Calculated properties

[EAM (force field)] Fe3CoPt3 (space group Cm): incompressibility = 156 GPa
[PBEsol] Pb3Ti2SnO9 (space group Pm): cell volume per atom = 12.9 Å³ per atom